LAK on r²SCAN geometries predicts that Si (Fd-3m) with O on 1.56% of the Si sites (7.7×10²⁰ cm⁻³) (periodic array of neutral dopants, at the undoped r2SCAN lattice, site symmetry mm2, no spin-orbit coupling) (remark: not checked against measurements) has a CB group velocity divided by that of the pristine host, corrected for supercell folding and taken at the level one electron per impurity atom would reach of 0.91, a retained spectral weight (unfolded conduction band, at the level for 1 electron/dopant) of 74 %, an O character of the conduction band at the Fermi level corresponding to one electron per dopant of 1.4 % and a contribution of the replaced host atom to the conduction band before doping, at the Fermi level for one electron per dopant of 1.6 %. TASK on r²SCAN geometries predicts that bulk GaN (P63mc) in which zirconium occupies 2.78% of the gallium positions (impurity density 1.2×10²¹ cm⁻³) (regularly spaced neutral dopants, constrained to the pristine r2SCAN cell, no SO coupling) (remark: not checked against measurements) has a band velocity renormalization v/v_undoped at the Fermi surface (corrected for Brillouin-zone folding) of 0.95, an unfolded spectral weight at the Fermi level of 91 %, a zirconium admixture in the band at the Fermi energy of 4.5 % and a fraction of the band on the replaced host atom prior to doping, at the Fermi surface of 1.0 %. DFT (r2SCAN) predicts that crystalline GaSb (F-43m) containing 6.25 Ge_Ga impurities per hundred Ga sites (1.1×10²¹ cm⁻³) (ordered neutral dopants, r2SCAN+rVV10 lattice parameters of the pristine host, spin-orbit coupling neglected) (remark: not checked against measurements; the mass is rough, as the band is strongly mixed) has a band velocity renormalization v/v_undoped at the Fermi surface (corrected for Brillouin-zone folding) of 1. TASK on r²SCAN geometries predicts that wurtzite CdS (P63mc) with In on 1.39% of the Cd sites (2.8×10²⁰ cm⁻³) (periodic array of neutral dopants, at the undoped r2SCAN+rVV10 lattice, no spin-orbit coupling) (remark: not checked against measurements) has a band velocity renormalization v/v_undoped at the Fermi surface (corrected for Brillouin-zone folding) of 0.89, an unfolded spectral weight at the Fermi level of 75 %, an indium admixture in the band at the Fermi energy of 12 % and a fraction of the band on the replaced host atom prior to doping, at the Fermi surface of 0.7 %. TASK on r²SCAN geometries gives crystalline GaP (F-43m) containing 6.25 Be_Ga impurities per hundred Ga sites (1.5×10²¹ cm⁻³) (regularly spaced neutral dopants, constrained to the pristine r2SCAN cell, no SO coupling) (remark: not checked against measurements) a band velocity renormalization v/v_undoped at the Fermi surface (corrected for Brillouin-zone folding) of 0.98, an unfolded spectral weight at the Fermi level of 97 %, a beryllium admixture in the band at the Fermi energy of 1.5 % and a fraction of the band on the replaced host atom prior to doping, at the Fermi surface of 1.7 %. HSE06 on r²SCAN geometries predicts that bulk GaN (P63mc) in which fluorine occupies 2.78% of the nitrogen positions (impurity density 1.2×10²¹ cm⁻³) (neutral dopant superlattice, lattice fixed at the undoped r2SCAN value, Cs site, without SOC) (remark: not checked against measurements; another form is close in energy, and other methods may prefer it) has a CB group velocity divided by that of the pristine host, corrected for supercell folding and taken at the level one electron per impurity atom would reach of 0.61, a retained spectral weight (unfolded conduction band, at the level for 1 electron/dopant) of 54 %, a F character of the conduction band at the Fermi level corresponding to one electron per dopant of 2.5 % and a contribution of the replaced host atom to the conduction band before doping, at the Fermi level for one electron per dopant of 1.8 %. DFT (r2SCAN) predicts that crystalline InP (F-43m) containing 6.25 Hg_In impurities per hundred In sites (1.2×10²¹ cm⁻³) (ordered neutral dopants, r2SCAN+rVV10 lattice parameters of the pristine host, spin-orbit coupling neglected) (remark: not checked against measurements) has a band velocity renormalization v/v_undoped at the Fermi surface (corrected for Brillouin-zone folding) of 1.01, an unfolded spectral weight at the Fermi level of 76 %, a mercury admixture in the band at the Fermi energy of 7.5 % and a fraction of the band on the replaced host atom prior to doping, at the Fermi surface of 1.7 %. HSE06 on r²SCAN geometries predicts that Ti-doped Zn2SnO4 (P4122), 12.5% Ti_Zn, 3.1×10²¹ cm⁻³ (uncharged dopants in a regular array, each next to 6 oxygen atoms, r2SCAN lattice as before doping, SOC ignored) (remark: not checked against measurements) has a band velocity renormalization v/v_undoped at the Fermi surface (corrected for Brillouin-zone folding) of 0.95, an unfolded spectral weight at the Fermi level of 94 %, a titanium admixture in the band at the Fermi energy of 2.2 % and a fraction of the band on the replaced host atom prior to doping, at the Fermi surface of 1.8 %. DFT (r2SCAN) predicts that Pb-substituted 4H-SiC (P63mc, 2.78% of Si atoms replaced, dopant density 1.3×10²¹ cm⁻³) (neutral dopants periodically arranged on hexagonal sites (4 C neighbors, symmetry 3m), undoped lattice constants from r2SCAN, SOC omitted) (remark: not checked against measurements; another form is close in energy, and other methods may prefer it) has a CB group velocity divided by that of the pristine host, corrected for supercell folding and taken at the level one electron per impurity atom would reach of 0.99, a retained spectral weight (unfolded conduction band, at the level for 1 electron/dopant) of 91 %, a Pb character of the conduction band at the Fermi level corresponding to one electron per dopant of 1.9 % and a contribution of the replaced host atom to the conduction band before doping, at the Fermi level for one electron per dopant of 1.9 %. TASK on r²SCAN geometries predicts that crystalline GaP (F-43m) containing 6.25 Si_P impurities per hundred P sites (1.5×10²¹ cm⁻³) (regularly spaced neutral dopants, constrained to the pristine r2SCAN cell, no SO coupling) (remark: not checked against measurements; the mass is rough, as the band is strongly mixed) has a band velocity renormalization v/v_undoped at the Fermi surface (corrected for Brillouin-zone folding) of 1.02. LAK on r²SCAN geometries predicts that 3C-SiC (F-43m) with S on 1.56% of the Si sites (7.6×10²⁰ cm⁻³) (periodic array of neutral dopants, at the undoped r2SCAN lattice, site symmetry -43m, no spin-orbit coupling) (remark: not checked against measurements; another form is close in energy, and other methods may prefer it) has a band velocity renormalization v/v_undoped at the Fermi surface (corrected for Brillouin-zone folding) of 0.93, an unfolded spectral weight at the Fermi level of 81 %, a sulfur admixture in the band at the Fermi energy of 12 % and a fraction of the band on the replaced host atom prior to doping, at the Fermi surface of 1.2 %. LAK on r²SCAN geometries predicts that InAs (F-43m) with Y replacing 1.56% of the In atoms (2.8×10²⁰ cm⁻³) (ordered neutral dopants, r2SCAN+rVV10 lattice parameters of the pristine host, spin-orbit coupling neglected) (remark: not checked against measurements) has a CB group velocity divided by that of the pristine host, corrected for supercell folding and taken at the level one electron per impurity atom would reach of 0.98, a retained spectral weight (unfolded conduction band, at the level for 1 electron/dopant) of 96 %, an Y character of the conduction band at the Fermi level corresponding to one electron per dopant of 0.7 % and a contribution of the replaced host atom to the conduction band before doping, at the Fermi level for one electron per dopant of 0.9 %. TASK on r²SCAN geometries predicts that anatase TiO2 (I41/amd) with a 1.56% Ce fraction on the Ti sublattice (4.6×10²⁰ cm⁻³) (regularly spaced neutral dopants, constrained to the pristine r2SCAN cell, no SO coupling) (remark: not checked against measurements) has a CB group velocity divided by that of the pristine host, corrected for supercell folding and taken at the level one electron per impurity atom would reach of 0.90, a retained spectral weight (unfolded conduction band, at the level for 1 electron/dopant) of 85 %, a Ce character of the conduction band at the Fermi level corresponding to one electron per dopant of 9.1 % and a contribution of the replaced host atom to the conduction band before doping, at the Fermi level for one electron per dopant of 1.5 %. DFT (r2SCAN) gives crystalline BP (F-43m) containing 6.25 Si_P impurities per hundred P sites (2.7×10²¹ cm⁻³) (regularly spaced neutral dopants, constrained to the pristine r2SCAN cell, no SO coupling) (remark: not checked against measurements) a band velocity renormalization v/v_undoped at the Fermi surface (corrected for Brillouin-zone folding) of 0.97, an unfolded spectral weight at the Fermi level of 82 %, a silicon admixture in the band at the Fermi energy of 7.3 % and a fraction of the band on the replaced host atom prior to doping, at the Fermi surface of 3.6 %. HSE06 on r²SCAN geometries gives indium-doped Ga2O3 in the α (R-3c) phase (In on 6.25% of Ga sites, 2.6×10²¹ In atoms per cm³) (regularly spaced neutral dopants, constrained to the pristine r2SCAN cell, no SO coupling) (remark: not checked against measurements) a CB group velocity divided by that of the pristine host, corrected for supercell folding and taken at the level one electron per impurity atom would reach of 0.99, a retained spectral weight (unfolded conduction band, at the level for 1 electron/dopant) of 98 %, an In character of the conduction band at the Fermi level corresponding to one electron per dopant of 5.5 % and a contribution of the replaced host atom to the conduction band before doping, at the Fermi level for one electron per dopant of 3.2 %. LAK on r²SCAN geometries predicts that CdTe (F-43m) with As on 6.25% of the Te sites (9.0×10²⁰ cm⁻³) (periodic array of neutral dopants, at the undoped r2SCAN+rVV10 lattice, no spin-orbit coupling) (remark: not checked against measurements) has a band velocity renormalization v/v_undoped at the Fermi surface (corrected for Brillouin-zone folding) of 1.01, an unfolded spectral weight at the Fermi level of 80 %, an arsenic admixture in the band at the Fermi energy of 12 % and a fraction of the band on the replaced host atom prior to doping, at the Fermi surface of 5.2 %.